First-principles data

| Crystal | Symmetry | Case | Functional | Remark | Result |
|---|---|---|---|---|---|
| InP | F-43m | ordered alloy with Sb on 1 of 8 P sites, neutral In8P7Sb cell of symmetry F-43m, in tension along [111], other stresses relaxed | HSE06 on r2SCAN geometries | on a coarse k-mesh that may miss the band edges | E_LUMO − E_HOMO at the r²SCAN σ_max (0 in case of carrier doping by the impurity) 0.00 eV |
| rhombohedral lithium metatantalate (LiTaO₃) | R3c | LiNbO3-type structure, in biaxial tension in (11-20), equal strains in the plane, free along its normal | r2SCAN meta-GGA | on a k-mesh that may miss the band edges; past the first instability in r2SCAN | calculated band-gap energy under 16.5% equibiaxial strain 3.65 eV; calculated band-gap energy under 17% equibiaxial strain 3.75 eV; calculated band-gap energy under 18% equibiaxial strain 4.26 eV |
| BeO | P63mc | wurtzite structure, in shear on (0001) along [1-100], other stresses relaxed | r2SCAN meta-GGA | on a k-mesh that may miss the band edges | calculated energy gap E_g at a shearing strain of 17.5% 7.79 eV; calculated energy gap E_g at a shearing strain of 21% 7.64 eV; calculated energy gap E_g at a shearing strain of 24.5% 7.50 eV; calculated energy gap E_g at a shearing strain of 28% 7.38 eV; calculated energy gap E_g at a shearing strain of 31.5% 7.35 eV |